RPBE on rescaled rev-vdW-DF2 geometries gives F absorbed interstitially just beneath the CoAl(110) surface with Al/Co termination (least strongly bound atom of the F adlayer (4.4 nm⁻², 3 per cell), lowest-energy site at a depth of 2.15 to 4.3 Å, other adatoms remaining on the surface) (remark: the same calculation in rev-vdW-DF2 missed its lab check on pure metals; metastable, as a structure with a displaced host atom lies over 1 eV lower) an energy relative to F on the surface of 4.57 eV. r2SCAN molecular dynamics predicts that the recoil ejection of AlF from the surface of fluorinated α-Al2O3(0001), with 15.3 bridging F per nm², then modified (O replaced by 2 F: 0.7 per nm²) (single-trajectory MD, 17.78 eV recoil of the whole AlF group along the outward surface normal, 3 Al-F bonds to the surface, Al 1.63 Å below the highest atom, 1.37 nm² cell, 0 K, departing fragment including ligands taken along by the kicked atoms and excluding any that broke off) has a force pulling the departing fragment back (at 77.67 fs) of 1.72 eV/Å and a force pulling the departing fragment back (at 104.21 fs) of 3.44 eV/Å.